Calculated properties

compound & system & functional & remark & energetically favoured charge state with E$_F$ at the top of the Si$_{0.5}$Ge$_{0.5}$ valence band [e] & stable charge state for the Fermi level at the Si$_{0.5}$Ge$_{0.5}$ conduction band minimum [e] \\
\hline
near-interface V_Si for HfO$_2$/SiO$_2$ on Si$_{0.5}$Ge$_{0.5}$(001) with the in-plane lattice constant of Si & 7.4 Å into the Si0.5Ge0.5 from interface 1, the upper (001) face of Si0.5Ge0.5 against SiO2, at a site bonded to 4 Si & HISS & one site in one model; shallow levels aren't counted; the defect moves or rebonds away from this site; its rebonding leaves an atom further out short of a bond & 1 & -2 \\